Computed values

outward diffusion of S at the Si-terminated IrSi(011) surface, axes b < a < c, 1.3 S atoms/nm², from its most stable site up to 2.15 Å deep to that on the surface | r2SCAN+rVV10 + harmonic transition-state theory on rescaled rev-vdW-DF2 geometries and vibrations (remark: not checked against measurements; metastable, as a structure with a displaced host atom lies over 1 eV lower; a whole plane shifted sideways, so it may depend on the slab's size; a lower route may have been missed; the saddle leads to a state with a displaced host atom) | base-10 logarithm of the rate constant in s⁻¹ at 200 °C: 6.7 | base-10 logarithm of the rate constant in s⁻¹ at 300 °C: 7.8 | base-10 logarithm of the rate constant in s⁻¹ at 400 °C: 8.6